At the r2SCAN+rVV10 level, monoclinic C18H10Br2Cl4N2 [P21/c] shows an absolute value of eQV_zz/h at the bromine nucleus of 536 MHz and a position of the highest-frequency peak in the bromine NQR spectrum of 269 MHz. According to r²SCAN, MgPd2Si2 [Fmmm] has an absolute value of eQV_zz/h at the palladium nucleus of 49.3 MHz, a position of the highest-frequency peak in the palladium NQR spectrum of 14.8 MHz, a Vzz at the Si nucleus of -2.53 ×10²¹ V/m² and an asymmetry parameter of the electric field gradient at Si of 0.30. At the r2SCAN+rVV10 level, tetragonal MgGaAlTe4 [I-4] shows an absolute value of eQV_zz/h at the gallium nucleus of 3.45 MHz, a position of the highest-frequency peak in the gallium NQR spectrum of 1.73 MHz, a Vzz at the Al nucleus of -0.122 ×10²¹ V/m², an asymmetry parameter of the electric field gradient at Al of 0.00, an absolute value of eQV_zz/h at the aluminum nucleus of 0.434 MHz and a position of the highest-frequency peak in the aluminum NQR spectrum of 0.130 MHz. According to r²SCAN, Bi2V3S6 [P63/mcm] has an absolute value of eQV_zz/h at the vanadium nucleus of 5.70 MHz and a position of the highest-frequency peak in the vanadium NQR spectrum of 1.18 MHz.